RbCaInP2 (No. 115), -1.2% biaxial strain parallel to (001); GGA-PBEsol; lowest q = 0 optical phonon frequency ν_opt (minus sign if imaginary): 48.34 cm-1